Relaxed structures from a DFT study of NiCp2 adsorbed on Ni/Si-terminated NiSi(111) precovered with 2.6 N(CH3)2 per nm²

They can include metastable forms and reference structures, such as a clean host or a free molecule. Learned potentials proposed many of the starting structures, and made any amorphous part.

A slab (C18H34N4Ni57Si64), relaxed in rev-vdW-DF2 with the first 68 atoms held:
177
Lattice="12.7812 0 0 -2.3901 12.0786 0 0 0 30" pbc="T T F"
Si 12.391 1.375 6
Si 5.402 4.395 6
Si 11.195 7.415 6
Si 4.207 10.434 6
Ni 7.761 0.351 6.214
Ni 0.773 3.371 6.214
Ni 6.566 6.391 6.214
Ni -0.422 9.41 6.214
Si 2.795 2.331 6.349
Si 8.588 5.351 6.349
Si 1.6 8.37 6.349
Si 7.393 11.39 6.349
Si 8.068 2.721 6.425
Si 1.08 5.741 6.425
Si 6.873 8.76 6.425
Si -0.115 11.78 6.425
Ni 10.09 1.681 6.56
Ni 3.102 4.701 6.56
Ni 8.895 7.721 6.56
Ni 1.907 10.74 6.56
Si 5.46 0.657 6.774
Si 11.253 3.677 6.774
Si 4.265 6.697 6.774
Si 10.058 9.716 6.774
Ni 4.741 2.824 7.511
Ni 10.534 5.844 7.511
Ni 3.546 8.863 7.511
Ni 9.339 11.883 7.511
Ni 1.213 1.257 7.78
Ni 7.007 4.277 7.78
Ni 0.018 7.296 7.78
Ni 5.811 10.316 7.78
Si 7.483 0.404 8.517
Si 0.494 3.424 8.517
Si 6.288 6.443 8.517
Si -0.701 9.463 8.517
Ni 8.646 2.4 8.731
Ni 1.658 5.42 8.731
Ni 7.451 8.439 8.731
Ni 0.463 11.459 8.731
Si 10.668 1.36 8.866
Si 3.16 1.75 8.942
Si 3.68 4.379 8.866
Si 8.953 4.77 8.942
Si 9.473 7.399 8.866
Si 1.965 7.789 8.942
Si 2.485 10.419 8.866
Si 7.758 10.809 8.942
Ni 5.182 0.71 9.077
Ni 10.975 3.73 9.077
Ni 3.987 6.749 9.077
Ni 9.78 9.769 9.077
Si 6.345 2.706 9.291
Si -0.643 5.725 9.291
Si 5.15 8.745 9.291
Si -1.838 11.765 9.291
Ni -0.167 1.853 10.028
Ni 5.627 4.873 10.028
Ni -1.362 7.892 10.028
Ni 4.432 10.912 10.028
Ni 9.087 0.286 10.296
Ni 2.099 3.305 10.296
Ni 7.892 6.325 10.296
Ni 0.903 9.345 10.296
Si 8.368 2.453 11.033
Si 1.38 5.472 11.033
Si 7.173 8.492 11.033
Si 0.185 11.512 11.033
Ni 3.726 1.449 11.239
Ni 8.346 10.486 11.22
Ni 9.527 4.451 11.252
Ni 2.53 7.488 11.276
Si 5.727 0.372 11.429
Si 4.552 6.396 11.438
Si 10.374 9.423 11.424
Si 2.844 9.851 11.421
Si 11.023 0.798 11.461
Si 11.55 3.379 11.456
Si 4.04 3.797 11.461
Ni -0.934 5.726 11.545
Si 9.842 6.811 11.467
Ni 6.073 2.731 11.582
Ni 4.871 8.762 11.567
Ni -2.129 11.791 11.564
Si 7.24 4.742 11.733
Si 6.054 10.766 11.737
Si 1.444 1.722 11.769
Si 0.222 7.758 11.777
Ni 7.607 0.893 12.65
Ni 6.497 6.931 12.57
Ni -0.477 9.967 12.629
Ni 0.649 3.91 12.74
Ni 2.946 5.349 12.84
Ni 8.751 8.351 12.832
Ni 1.754 11.384 12.836
Ni 9.95 2.355 12.888
Si 3.392 1.378 13.614
Ni 4.582 3.453 13.641
Si 9.171 4.416 13.63
Si 2.148 7.386 13.639
Ni 3.333 9.429 13.595
Si 8.004 10.364 13.6
Ni 11.493 0.396 13.659
Ni 10.319 6.5 13.69
Ni 1.033 1.605 13.919
Ni 6.852 4.73 13.888
Si -0.454 5.529 13.85
Ni 5.664 10.592 13.897
Si -1.718 11.437 13.913
Si 6.669 2.509 14.024
Si 4.878 5.83 14.032
Ni -0.143 7.744 13.961
Si 5.249 8.34 13.959
Si 10.675 8.877 13.983
Si 9.312 0.452 14.091
Si 3.657 11.699 14.068
Si 11.78 2.692 14.292
Si 2.367 3.578 14.292
Si 8.088 6.664 14.314
Si 1.186 9.686 14.312
C 5.983 0.378 15.886
C 6.56 1.815 15.869
N 11.547 2.898 16.023
N 2.297 3.8 16.029
H 10.174 4.507 16.04
H 1.175 5.59 15.986
N 7.878 6.974 16.017
H 8.586 8.961 15.979
N 1.095 9.908 16.044
H -0.052 11.678 16.025
H 4.933 0.331 16.211
H 5.876 2.553 16.318
H 0.018 1.245 16.428
H 3.414 2.059 16.449
H 7.273 4.992 16.417
H 2.401 8.298 16.437
C 7.848 1.701 16.63
C 1.869 5.044 16.641
H 8.569 2.519 16.669
C 10.864 3.976 16.711
C 8.162 8.231 16.683
C 0.246 10.875 16.715
C 8.193 0.321 16.843
H 2.735 5.71 16.849
C 4.543 11.712 16.785
C 3.104 2.997 16.932
C 7.392 5.957 16.936
C 12.272 2.05 16.961
C 1.706 8.963 16.968
H 4.444 10.637 16.954
H 11.57 4.731 17.115
H 7.241 8.671 17.116
H -0.674 10.41 17.125
H 6.788 11.981 17.054
H 4.019 3.541 17.25
H 6.404 6.232 17.358
H 0.237 2.626 17.54
H 8.89 8.083 17.505
H 0.945 8.341 17.479
H 10.286 3.576 17.567
H 1.359 4.847 17.602
H 0.795 11.335 17.561
H 11.566 1.588 17.681
H 2.277 9.508 17.744
H 2.53 2.745 17.844
H 8.099 5.822 17.779
Ni 7.153 0.896 18.343
H 5.793 3.2 19.324
H 4.528 0.806 19.445
C 6.231 2.254 19.637
C 5.569 1 19.697
C 6.527 0.021 20.147
C 7.594 2.054 20.058
H 8.357 2.827 20.118
H 3.941 11.04 20.292
C 7.76 0.686 20.408
H 8.676 0.219 20.761

A slab (C18H34N4Ni57Si64), relaxed in rev-vdW-DF2 with the first 68 atoms held:
177
Lattice="12.7812 0 0 -2.3901 12.0786 0 0 0 30" pbc="T T F"
Si 12.391 1.375 6
Si 5.402 4.395 6
Si 11.195 7.415 6
Si 4.207 10.434 6
Ni 7.761 0.351 6.214
Ni 0.773 3.371 6.214
Ni 6.566 6.391 6.214
Ni -0.422 9.41 6.214
Si 2.795 2.331 6.349
Si 8.588 5.351 6.349
Si 1.6 8.37 6.349
Si 7.393 11.39 6.349
Si 8.068 2.721 6.425
Si 1.08 5.741 6.425
Si 6.873 8.76 6.425
Si -0.115 11.78 6.425
Ni 10.09 1.681 6.56
Ni 3.102 4.701 6.56
Ni 8.895 7.721 6.56
Ni 1.907 10.74 6.56
Si 5.46 0.657 6.774
Si 11.253 3.677 6.774
Si 4.265 6.697 6.774
Si 10.058 9.716 6.774
Ni 4.741 2.824 7.511
Ni 10.534 5.844 7.511
Ni 3.546 8.863 7.511
Ni 9.339 11.883 7.511
Ni 1.213 1.257 7.78
Ni 7.007 4.277 7.78
Ni 0.018 7.296 7.78
Ni 5.811 10.316 7.78
Si 7.483 0.404 8.517
Si 0.494 3.424 8.517
Si 6.288 6.443 8.517
Si -0.701 9.463 8.517
Ni 8.646 2.4 8.731
Ni 1.658 5.42 8.731
Ni 7.451 8.439 8.731
Ni 0.463 11.459 8.731
Si 10.668 1.36 8.866
Si 3.16 1.75 8.942
Si 3.68 4.379 8.866
Si 8.953 4.77 8.942
Si 9.473 7.399 8.866
Si 1.965 7.789 8.942
Si 2.485 10.419 8.866
Si 7.758 10.809 8.942
Ni 5.182 0.71 9.077
Ni 10.975 3.73 9.077
Ni 3.987 6.749 9.077
Ni 9.78 9.769 9.077
Si 6.345 2.706 9.291
Si -0.643 5.725 9.291
Si 5.15 8.745 9.291
Si -1.838 11.765 9.291
Ni -0.167 1.853 10.028
Ni 5.627 4.873 10.028
Ni -1.362 7.892 10.028
Ni 4.432 10.912 10.028
Ni 9.087 0.286 10.296
Ni 2.099 3.305 10.296
Ni 7.892 6.325 10.296
Ni 0.903 9.345 10.296
Si 8.368 2.453 11.033
Si 1.38 5.472 11.033
Si 7.173 8.492 11.033
Si 0.185 11.512 11.033
Ni 9.529 4.458 11.197
Ni 3.755 1.44 11.29
Ni 2.537 7.484 11.258
Ni 8.328 10.497 11.251
Si 11.53 3.383 11.429
Si 4.066 3.788 11.393
Si 4.54 6.424 11.377
Si 10.358 9.434 11.424
Si 5.786 0.369 11.464
Si 11.012 0.8 11.475
Si 9.832 6.824 11.472
Si 2.863 9.822 11.486
Ni 6.107 2.735 11.624
Ni -0.935 5.764 11.591
Ni 4.891 8.773 11.587
Ni -2.135 11.801 11.579
Si 1.444 1.708 11.748
Si 6.026 10.807 11.745
Si 7.244 4.742 11.759
Si 0.256 7.749 11.757
Ni 0.69 3.887 12.565
Ni 6.454 6.935 12.603
Ni -0.475 9.926 12.58
Ni 7.684 0.957 12.732
Ni 2.9 5.269 12.802
Ni 8.729 8.389 12.831
Ni 1.753 11.335 12.849
Ni 9.915 2.36 12.886
Si 9.257 4.49 13.526
Si 3.298 1.277 13.636
Ni 4.449 3.325 13.563
Si 2.245 7.392 13.634
Si 7.951 10.425 13.619
Ni 11.47 0.425 13.675
Ni 10.313 6.533 13.714
Ni 3.405 9.426 13.727
Si 4.835 5.687 13.803
Ni 0.999 1.568 13.911
Ni 6.822 4.625 13.941
Ni -0.121 7.627 13.928
Ni 5.626 10.704 13.885
Si -1.771 11.372 13.943
Si 11.878 2.832 13.998
Si -0.546 5.357 13.959
Si 10.705 8.86 13.999
Si 3.661 11.826 14.014
Si 5.481 8.435 14.111
Si 6.359 2.261 14.165
Si 8.075 6.645 14.245
Si 2.263 3.548 14.288
Si 1.137 9.617 14.312
Si 9.301 0.541 14.386
N 6.88 3.395 15.599
H 8.989 3.133 15.695
H 2.697 5.887 15.924
C 6.135 7.933 15.94
N 2.103 3.865 15.997
C 7.461 7.13 16.023
N 0.889 9.934 16.009
H 1.524 11.944 15.971
N 9.22 0.657 16.139
H 4.809 3.509 16.098
H 11.298 1.004 16.293
C 8.165 3.51 16.311
H 1.573 1.868 16.424
H 5.279 7.379 16.362
H 0.286 7.948 16.393
H 4.834 12.077 16.387
C 5.791 3.592 16.585
H 8.365 4.564 16.561
C 2.321 5.145 16.642
H 7.315 6.184 16.566
C 6.452 9.195 16.679
H 5.718 9.996 16.719
C 1.225 11.169 16.69
C 8.395 8.062 16.759
C 7.872 9.394 16.752
H 8.426 10.33 16.81
C 10.398 0.989 16.927
C 1.667 2.84 16.932
H 9.459 7.831 16.866
C 0.48 8.889 16.933
C 8.075 0.359 16.983
H 5.872 4.593 17.044
H 1.384 5.538 17.083
H 8.141 2.954 17.259
H 0.356 11.549 17.262
H 10.305 1.982 17.411
H 5.861 2.832 17.386
H 0.681 3.089 17.372
H 2.061 11.018 17.404
H 3.063 5.049 17.462
H -0.45 9.17 17.465
H 7.737 1.236 17.562
H 10.548 0.243 17.732
H 1.266 8.701 17.693
H 5.949 11.663 17.728
H 2.394 2.737 17.762
Ni 7.305 8.55 18.374
H 5.241 6.961 19.536
H 7.811 6.128 19.773
C 6.102 7.579 19.78
C 7.447 7.145 19.905
C 6.085 8.998 20.017
H 5.203 9.634 19.983
C 8.256 8.288 20.255
H 9.33 8.274 20.422
C 7.407 9.419 20.357
H 7.712 10.433 20.6

A slab (C18H34N4Ni57Si64, net moment 1.9 μB), relaxed in rev-vdW-DF2 with the first 68 atoms held:
177
Lattice="12.7812 0 0 -2.3901 12.0786 0 0 0 30" pbc="T T F"
Si 12.391 1.375 6
Si 5.402 4.395 6
Si 11.195 7.415 6
Si 4.207 10.434 6
Ni 7.761 0.351 6.214
Ni 0.773 3.371 6.214
Ni 6.566 6.391 6.214
Ni -0.422 9.41 6.214
Si 2.795 2.331 6.349
Si 8.588 5.351 6.349
Si 1.6 8.37 6.349
Si 7.393 11.39 6.349
Si 8.068 2.721 6.425
Si 1.08 5.741 6.425
Si 6.873 8.76 6.425
Si -0.115 11.78 6.425
Ni 10.09 1.681 6.56
Ni 3.102 4.701 6.56
Ni 8.895 7.721 6.56
Ni 1.907 10.74 6.56
Si 5.46 0.657 6.774
Si 11.253 3.677 6.774
Si 4.265 6.697 6.774
Si 10.058 9.716 6.774
Ni 4.741 2.824 7.511
Ni 10.534 5.844 7.511
Ni 3.546 8.863 7.511
Ni 9.339 11.883 7.511
Ni 1.213 1.257 7.78
Ni 7.007 4.277 7.78
Ni 0.018 7.296 7.78
Ni 5.811 10.316 7.78
Si 7.483 0.404 8.517
Si 0.494 3.424 8.517
Si 6.288 6.443 8.517
Si -0.701 9.463 8.517
Ni 8.646 2.4 8.731
Ni 1.658 5.42 8.731
Ni 7.451 8.439 8.731
Ni 0.463 11.459 8.731
Si 10.668 1.36 8.866
Si 3.16 1.75 8.942
Si 3.68 4.379 8.866
Si 8.953 4.77 8.942
Si 9.473 7.399 8.866
Si 1.965 7.789 8.942
Si 2.485 10.419 8.866
Si 7.758 10.809 8.942
Ni 5.182 0.71 9.077
Ni 10.975 3.73 9.077
Ni 3.987 6.749 9.077
Ni 9.78 9.769 9.077
Si 6.345 2.706 9.291
Si -0.643 5.725 9.291
Si 5.15 8.745 9.291
Si -1.838 11.765 9.291
Ni -0.167 1.853 10.028
Ni 5.627 4.873 10.028
Ni -1.362 7.892 10.028
Ni 4.432 10.912 10.028
Ni 9.087 0.286 10.296
Ni 2.099 3.305 10.296
Ni 7.892 6.325 10.296
Ni 0.903 9.345 10.296
Si 8.368 2.453 11.033
Si 1.38 5.472 11.033
Si 7.173 8.492 11.033
Si 0.185 11.512 11.033
Ni 3.722 1.442 11.25
Ni 9.517 4.461 11.253
Ni 2.528 7.48 11.252
Ni 8.322 10.501 11.258
Si 5.743 0.369 11.422
Si 11.537 3.387 11.428
Si 4.549 6.407 11.426
Si 10.345 9.427 11.431
Si 11.023 0.787 11.476
Si 4.034 3.807 11.474
Si 9.828 6.827 11.476
Si 2.84 9.845 11.47
Ni 6.053 2.738 11.575
Ni -0.934 5.758 11.578
Ni 4.86 8.777 11.576
Ni -2.129 11.797 11.579
Si 1.436 1.715 11.758
Si 7.231 4.734 11.756
Si 0.24 7.755 11.758
Si 6.035 10.774 11.759
Ni 7.687 0.885 12.58
Ni 0.702 3.903 12.579
Ni 6.495 6.925 12.577
Ni -0.493 9.947 12.588
Ni 1.74 11.398 12.846
Ni 9.925 2.341 12.853
Ni 2.937 5.36 12.851
Ni 8.732 8.381 12.854
Si 3.373 1.389 13.629
Si 9.161 4.406 13.633
Si 2.176 7.426 13.629
Si 7.967 10.447 13.639
Ni 11.484 0.448 13.7
Ni 4.5 3.468 13.691
Ni 10.293 6.486 13.694
Ni 3.313 9.501 13.68
Ni 1.039 1.601 13.928
Si 6.43 2.344 13.941
Ni 6.828 4.624 13.923
Si -0.557 5.358 13.95
Ni -0.157 7.638 13.928
Ni 5.638 10.66 13.93
Si 11.882 2.818 13.99
Si 4.891 5.839 13.983
Si 5.241 8.378 13.95
Si 10.69 8.856 13.995
Si -1.756 11.399 13.954
Si 3.693 11.866 13.968
Si 9.258 0.604 14.315
Si 2.274 3.623 14.31
Si 8.064 6.64 14.306
Si 1.085 9.659 14.303
H 8.539 8.945 15.94
H 1.38 12.014 15.93
N 9.007 0.93 16.014
H 9.837 2.873 16.017
N 2.049 3.931 16.006
H 2.72 5.931 15.96
N 7.811 6.967 15.997
N 0.89 9.964 16.011
H 1.409 1.953 16.401
H 7.117 5.016 16.4
H 0.437 7.946 16.431
H 5.893 11.072 16.444
C 9.192 2.231 16.634
C 2.39 5.169 16.68
C 8.182 8.198 16.663
C 1.325 11.193 16.658
H 8.226 2.754 16.781
C 8.293 0.006 16.881
H 11.212 0.063 16.927
C 1.601 2.901 16.929
C 7.348 5.954 16.929
C 0.786 8.854 16.947
H 7.238 0.313 17.034
H 2.326 11.076 17.123
H 1.513 5.571 17.225
H 7.313 8.632 17.195
H 10.547 10.094 17.285
H 0.659 3.199 17.428
H 3.204 5.011 17.415
H 6.426 6.282 17.448
H 8.986 8.025 17.407
H 1.764 8.631 17.424
H 0.608 11.484 17.445
H 9.668 2.112 17.625
H 2.36 2.716 17.715
H 8.118 5.742 17.699
H 0.062 9.088 17.748
C 9.555 12.056 17.728
C 10.467 10.976 17.918
H 6.398 12.04 17.868
C 12.172 0.929 18.768
H 11.633 1.862 18.908
H 6.653 9.875 18.998
C -1.526 11.259 19.074
H -0.754 10.621 19.498
C 0.444 0.44 19.598
Ni 9.188 11.138 19.678
C 7.301 10.085 19.845
H 8.645 8.289 19.906
C 8.35 9.247 20.326
H 8.963 0.01 20.548
H 0.843 0.931 20.482
C 7.258 11.252 20.664
C 8.954 9.896 21.443
C 8.279 11.135 21.652
H 9.795 9.521 22.021
H 8.516 11.87 22.416
